DFT results

HfO2/SiO2 on Si(001), O atom (bonded to 4 Hf at 2.10 to 2.50 Å; 5.2 Å from the defect's centre; 3.1 Å into the amorphous HfO2 from the SiO2/HfO2 interface nearest the channel's upper face) at an O vacancy (charge 0; 4.5 Å into the amorphous HfO2 from the SiO2/HfO2 interface nearest the channel's upper face) in a stack / r²SCAN ΔSCF on HSE06 geometries (remark: atoms' shifts narrowly missed their lab check; one small model of the interface; without the defect, a final state kept from drawing electrons into an empty level; a final state kept from drawing electrons into an empty level) / O 1s CLS vs. the same atom with the defect absent 0.05 eV
IM2 along the aqueous-phase pathway for Si–N bond breaking by the OH⁻ anion in the Si(OH)3-NHSi(NH2)3 cluster model of silicon nitride, 3 further explicit waters, etchant at 1 mol/L, associative path; at this point: adduct / ωB97M-V/SMD//B3LYP-D4 / Si–N(leaving group) Wiberg bond index 0.36 / IAO charge on the central Si atom 1.85 e / IAO charge q(N) of the leaving atom -0.95 e
osmium adatom on rhodium (110) / transition-state theory on RPBE with PBEsol's prefactor (remark: the same calculation in r2SCAN+rVV10 missed its lab check on barriers; functionals disagree on its spin) / hopping rate per path in the second easiest direction at 25 °C 4e-19 s⁻¹ / hopping rate per path in the second easiest direction at 100 °C 5.6e-13 s⁻¹ / hopping rate per path in the second easiest direction at 250 °C 5.7e-06 s⁻¹ / hopping rate per path in the second easiest direction at 400 °C 0.043 s⁻¹
non-crystalline In–Ga–Zn oxide with [In]:[Ga]:[Zn] = 1:4:1, O atom (bonded to 2 Ga and 2 Zn at 1.89 to 2.20 Å), defect-free, quenched sample 8 / r²SCAN with semicore states (remark: such values missed their lab check; a learned potential made the glass) / ¹⁷O C_Q -1.59 MHz
amorphous gallium-zinc oxide (5:1 Ga:Zn), O atom (bonded to 2 Ga and 1 Zn; 3.75 Å from the defect) at an O vacancy holding one H (charge -1; as H on metal; the missing O was bonded to 3 Ga; nearest metals Ga at 1.8 Å, Ga at 1.8 Å, Ga at 2.5 Å, Ga at 3.4 Å and Ga at 3.7 Å) / LAK on r²SCAN geometries (remark: such values missed their lab check; a learned potential made the glass; metals trap two of the electrons) / ¹⁷O C_Q 4.16 MHz
α-GaN, pair made of substitutional Mn on the Ga site and substitutional Zn on the Ga site, charge +1, spin 1, about Cs symmetry, nucleus: Mn with 4 N at 1.75 to 1.83 Å, part of the defect and with the most spin / PBEsol on HSE06 geometries (remark: transition-metal guests' couplings missed their lab check; the orbital term is left out, and may be large) / A_iso(⁵⁵Mn) -84.3 MHz / uniaxial hyperfine parameter b of manganese-55 (defined by A∥ = a + 2b) -13.2 MHz
non-crystalline In–Ga–Zn oxide with [In]:[Ga]:[Zn] = 3:2:1, O atom (bonded to 2 Ga and 1 Zn; 3.59 Å from the defect) at interstitial H (charge -1; as a hydroxyl; nearest metals In at 2.5 Å, In at 2.6 Å, Ga at 2.6 Å, In at 2.6 Å and In at 2.8 Å) / r²SCAN (remark: such values missed their lab check; a learned potential made the glass; it may ionize in a larger cell; metals trap two of the electrons, and in HSE06 such forms are almost never as stable as charge +1) / ¹⁷O C_Q 5.28 MHz / quadrupole asymmetry parameter η 0.75
α-Al2O3 (R-3c), La on Al's site next to interstitial O, charge -1, spin 1/2, about C1 symmetry, nucleus: O with 2 Al at 1.85 Å, 1 O at 1.87 Å and 1 La at 2.44 Å, part of the defect and with the most spin / HSE (remark: this charge is never the stable one) / oxygen-17 hyperfine interaction tensor eigenvalue closest to zero 21.5 MHz / intermediate-magnitude principal value of the ¹⁷O hyperfine tensor 22.4 MHz / largest-magnitude principal value of the ¹⁷O hyperfine tensor -244 MHz / core-polarisation term of the isotropic ¹⁷O HFCC 75.5 MHz
isolated Co adatom on Cu(100) with 25% Ta in the top layer / GGA-PBEsol (remark: not checked against measurements; the adatom is metastable, as it's lower once it enters or rearranges the surface; it may sink or react before it hops; the adatom is partly embedded, or the surface buckles under it; the added element's arrangement is assumed) / adatom migration barrier for hopping in the most favorable direction 0.748 eV / Ea for exchange with a surface atom 0.788 eV
amorphous indium-gallium oxide (1:2 In:Ga), O atom (bonded to 2 In and 1 Ga; 3.69 Å from the defect) at an O vacancy holding one H (charge +1; as H on metal; the missing O was bonded to 2 In and 1 Ga; nearest metals Ga at 1.7 Å, In at 2.1 Å, In at 2.3 Å, Ga at 3.4 Å and Ga at 3.5 Å) / LAK on r²SCAN geometries (remark: such values missed their lab check; a learned potential made the glass) / ¹⁷O C_Q 5.22 MHz
bare GaAs(110), surface As atom (bonded to H and 3 Ga; 0.3 Å below the adsorbate-free surface's top heavy atom) beside the adsorbed product of the step NH3 → NH2* + H* (NH3 dissociates at a bond to H), coverage 0.74 per nm² / r²SCAN+rVV10 (remark: the product may have lower forms) / d(As–H) 1.51 Å / shortest As–Ga bond length 2.43 Å / distance from As to its farthest bonded Ga neighbor 2.56 Å
N-on-O substitutional defect near the amorphous HfO2/amorphous In3GaZn2O8 heterointerface, 0.5 Å into the amorphous HfO2 from interface 1, at a site bonded to 2 Hf + 1 In + 1 Zn / HSE (remark: one site in one model; a metastable level; includes a wider rearrangement of the stack; this method missed its lab check; includes rebonding) / mass-weighted atomic displacement on charge capture or emission, ΔQ (+1/0) 12.0 amu^½ Å
2×1-reconstructed Si(100) slab with both atoms of every dimer singly Cl-terminated, C atom (bonded to 2 H and 2 C; one of 2 alike) of intact adsorbed BuNH2, coverage 0.85 per nm² / r²SCAN ΔSCF on r²SCAN+rVV10 geometries (remark: not checked against measurements) / core-level C 1s binding-energy shift (relative to C bonded to 2 H and 2 C in gaseous BuNH2, a mean over 2 such atoms) 0.35 eV / initial-state part of the C 1s shift (relative to C bonded to 2 H and 2 C in gaseous BuNH2, a mean over 2 such atoms) 1.36 eV / final-state (screening) part of the C 1s shift (relative to C bonded to 2 H and 2 C in gaseous BuNH2, a mean over 2 such atoms) -1.01 eV
(101) surface of α-cristobalite SiO2 with 4.9 Q³ silanols per nm², reaction B-O-H* + InMe3 → B-O-InMe2* + CH4 (next cycle's ligand exchange; following O-H* + BCl3 → O-BCl2* + HCl and then O-BCl2* + H2O → O-BCl(OH)* + HCl and then O-BCl(OH)* + H2O → O-B(OH)2* + HCl; the grafted B is bonded to one O of the surface), 1.63 nm² cell / HSE06-D3(BJ)//r²SCAN+rVV10 (remark: not checked against measurements) / energy change on reactant adsorption (adsorbed minus separated) -0.88 eV / ΔE_rxn (separated reactants → separated products, best site found) -1.81 eV
the gas-phase ligand exchange WH3(O)Cl + AlH3 → WH4(O) + AlH2Cl / ωB97M-V//ωB97X-D3(BJ) (remark: not checked against measurements) / ΔrH(298 K) 28.6 kJ/mol / molar Gibbs energy change on reaction at 100 °C and a pressure of 1 bar 22.3 kJ/mol / molar Gibbs energy change on reaction at 200 °C and a pressure of 1 bar 20.6 kJ/mol / molar Gibbs energy change on reaction at 300 °C and a pressure of 1 bar 18.9 kJ/mol / molar Gibbs energy change on reaction at 400 °C and a pressure of 1 bar 17.2 kJ/mol
W(110)-(2×1) with 0.5 ML of O in threefold hollow sites, surface W atom (bonded to O and 10 W, and to Cl of the adsorbate; 1.1 Å below the adsorbate-free surface's top heavy atom; one of 4 alike) beside the adsorbed product of the step TiCl4 → TiCl3* + Cl*, coverage 0.88 per nm² / RPBE ΔSCF on r²SCAN+rVV10 geometries (remark: its lab check passed, but had no case like this; the product may have lower forms) / W 4f7/2 core-level binding energy relative to EF (calibrated against one experimental peak) 31.51 eV / W 4f7/2 binding energy shift relative to the substrate peak 0.12 eV
monoclinic O2Zr (P21/c), pair made of substitutional Si on the Zr site and a missing O atom, charge -1, spin 1/2, on the O site with 3 Zr at a mean 2.09 Å, about C1 symmetry, nucleus: Zr with 7 O at 2.04 to 2.29 Å, 3.41 Å from the atom with the most spin / r²SCAN on HSE06 geometries (remark: the isotropic part lacks core polarization; in a test radical the isotropic part was over 25% off the all-electron value) / ⁹¹Zr dipolar hyperfine term T (A∥ = a_iso + 2T) -0.91 MHz
monoclinic HfO2, pair made of substitutional C on the O site and substitutional Zr on the Hf site, charge -1, spin 1/2, on the O site with 4 Hf at a mean 2.20 Å, about C1 symmetry / DD-PBE0 on HSE06 geometries (remark: this charge is never the stable one) / net unpaired spin on all carbon atoms combined 0.69 electrons / net unpaired spin on all hafnium atoms combined 0.09 electrons / net unpaired spin on all oxygen atoms combined 0.18 electrons / net unpaired spin on all zirconium atoms combined 0.03 electrons
isolated Mo adatom on C11b-phase MoSi2(112) with Si surface termination, top atoms shifted to the lowest form found in the cut's own cell / PBEsol + transition-state theory with r²SCAN vibrations (remark: the same calculation in r2SCAN missed its lab check on pure metals' adatoms; a lower path may exist; may depend on the cell's size; uses lower magnetic states in which it wasn't relaxed; this form of the face wouldn't be stable in equilibrium; may not be converged with the cell's size) / log10 of the mass-transfer surface diffusivity δs·Ds in cm^3/s across [11-1] at 100 °C, stoichiometric composition -58.8 / log10 of the mass-transfer surface diffusivity δs·Ds in cm^3/s across [11-1] at 300 °C, stoichiometric composition -41.1 / log10 of the mass-transfer surface diffusivity δs·Ds in cm^3/s across [11-1] at 400 °C, stoichiometric composition -36.2
diffusion of the interstitial O along the coincidence interface of C54 TiSi2(001) with N-terminated TiN(111), matched at 7:19 surface cells, rotated by 4.2°, TiN strained by -3.1% and -3.6%, with a the shortest axis and c the longest / r²SCAN (remark: this method missed its lab check; an idealized interface; some host atoms leave their sites in the lowest form) / E_segr vs the same defect in bulk TiSi2 (<0 = bound) -2.61 eV
pristine molybdenum (110) substrate, O atom (bonded to P, and to 2 Mo of the surface) of intact adsorbed BuPO3H2, coverage 0.65 per nm² / RPBE ΔSCF on r²SCAN+rVV10 geometries (remark: not checked against measurements) / core-level O 1s binding-energy shift (relative to O bonded to P in gaseous BuPO3H2, after adding the adsorbate-free surface's work function) 0.15 eV
TiC/Ga0.67Sc0.33N/TiC stack in short circuit ((0001)-oriented wurtzite film, Ti-terminated (111) electrodes), 8 cation planes thick, ordered alloy with zigzag chains of the rarer cation, rock-salt TiC strained to fit the film, single domain, planes counted from the interface that the polarization points away from / r²SCAN+rVV10 (remark: not checked against measurements; the electrode is strained by up to 6.3%; an interface reacted) / avg. cation Bader charge, cation plane no. 7 1.25 e / avg. cation Bader charge, cation plane no. 8 0.67 e
cyclo[C(CH2CH3)(SiI3)CHCHCHCH] adsorbed on Ni/Si-terminated NiSi(010) (axes b < a < c) / rev-vdW-DF2 (remark: this method missed its lab check on binding energies) / ΔG of adsorption at 200 °C and a pressure of 10 Pa, harmonic adsorbate model -0.52 eV / ΔG of adsorption at 300 °C and a pressure of 10 Pa, harmonic adsorbate model -0.18 eV / ΔG of adsorption at 400 °C and a pressure of 10 Pa, harmonic adsorbate model 0.16 eV
CH3CH2I* decomposition into C2H5* and I* on ruthenium (0001) precovered with 4.9 C2H5 nm⁻², 1.02 nm² cell / harmonic transition-state theory on optB88-vdW//rev-vdW-DF2 (remark: the same calculation in rev-vdW-DF2 missed its lab check on clean surfaces' barriers; the layer has a lower arrangement that the search missed; the program warned about an electronic state; the search may have missed a lower arrangement of the layer) / decadic logarithm of the forward rate coefficient in s⁻¹ at 200 °C 9.1 / decadic logarithm of the forward rate coefficient in s⁻¹ at 300 °C 9.8 / decadic logarithm of the forward rate coefficient in s⁻¹ at 400 °C 10.2 / log10 of the reverse reaction rate per site in s⁻¹ at unit coverages and 300 °C -3.0